First-principles data

DFT-r2SCAN gives Rb2LiGaF6 [P-6m2] a mass per unit volume of 4.02 g/cm^3 and a cohesive energy (E_coh) of 4.14 eV per atom. r2SCAN+U gives Mn2VO5 (manganese vanadium oxide) [#15] a mass per unit volume of 4.79 g/cm^3 and a DOS at E_F of 0.128 per eV per atom. r2SCAN+rVV10 predicts that CsBr2F [#8] has a mass per unit volume of 3.72 g/cm^3 and a cohesive energy (E_coh) of 2.64 eV per atom. r2SCAN+U predicts that Li4AgFeCl8 (lithium silver iron chloride) [#12] has a mass per unit volume of 2.89 g/cm^3 and an energy relative to competing phases of 48 meV atom⁻¹. DFT-PBE gives Li2YScMg2Si3 [Pm] a mass per unit volume of 2.64 g/cm^3, a cohesive energy (E_coh) of 3.56 eV per atom and a DOS at E_F of 0.05 per eV per atom. r2SCAN+rVV10 predicts that Cs2CuF4 (cesium copper fluoride) [#14] has a mass per unit volume of 4.66 g/cm^3, an energy relative to competing phases of 72 meV atom⁻¹ and a cohesive energy (E_coh) of 3.84 eV per atom. DFT-r2SCAN predicts that AcCrReO6 [F-43m] has a mass per unit volume of 8.11 g/cm^3, an energy relative to competing phases of 90 meV atom⁻¹, a cohesive energy (E_coh) of 6.00 eV per atom and a DOS at E_F of 0.20 per eV per atom. r2SCAN+U predicts that RbVO3 (rubidium vanadium oxide) [#11] (spin-paired calculation) has a mass per unit volume of 3.26 g/cm^3. DFT-r2SCAN predicts that intermetallic MnPt2Zn [#123] has a mass per unit volume of 14.59 g/cm^3, an energy relative to competing phases of 23 meV atom⁻¹, a cohesive energy (E_coh) of 4.69 eV per atom and a DOS at E_F of 0.27 per eV per atom. r2SCAN+rVV10 predicts that Cs2BeMn2Te4 (cesium beryllium manganese telluride) [#134] has a mass per unit volume of 4.87 g/cm^3, an energy relative to competing phases of 34 meV atom⁻¹ and a cohesive energy (E_coh) of 3.35 eV per atom. DFT-PBE predicts that BiAsO4 [#88] has a mass per unit volume of 7.34 g/cm^3, an energy relative to competing phases of 14 meV atom⁻¹ and a cohesive energy (E_coh) of 4.28 eV per atom. Measurements on it find a density of 7.64 g/cm³ (tetrarooseveltite, scheelite type, from X-ray cell). DFT-r2SCAN predicts that K2SrOs2O7 (potassium strontium osmium oxide) [#139] has a mass per unit volume of 6.71 g/cm^3 and a cohesive energy (E_coh) of 5.07 eV per atom.